DFT results

[RPBE//rev-vdW-DF2] Si3H8 adsorbed on a Ni/Si-terminated NiSi(111) slab already carrying 1.9 Me-amd per nm², 1.54 nm² cell, Me-amd: N,N'-dimethylacetamidinate (remark: the search may have missed a lower arrangement of the layer; a rough estimate, and no saddle): molecular penetration barrier of the covering layer, gas-phase reference = -0.04 eV
[PBEsol on HSE06 geometries] monoclinic O2Zr, Sc_{Zr}–H_{i}, charge -1, spin 1/2, about C1 symmetry, nucleus: Sc with 7 O at 2.09 to 2.23 Å and 1 H at 2.27 Å, part of the defect, 4.18 Å from the atom with the most spin (remark: this charge is never the stable one): ∫(ρ↑ − ρ↓) dV over the atom's Voronoi cell = 0.007 electrons
[r2SCAN meta-GGA] amorphous In-Ga oxide (In:Ga = 3:1), O atom (bonded to 3 In and 1 Ga; 2.95 Å from the defect) at an O vacancy (charge 0; the missing O was bonded to 4 In; nearest metals In at 1.7 Å, In at 2.3 Å, In at 2.6 Å, In at 2.7 Å and Ga at 2.9 Å) (remark: such values missed their lab check; a learned potential made the glass; it may ionize in a larger cell): nuclear quadrupole coupling constant C_Q of ¹⁷O = -3.19 MHz, quadrupolar asymmetry = 0.86
[r2SCAN meta-GGA] Mo atom dissolved interstitially in amorphous TeO2, in the 0 charge state, mean over the most stable site of each cell (remark: a learned potential made the glass): Bader effective charge of Mo, positive for electron loss = 2.81 e, total magnetization = 0.0 μ_B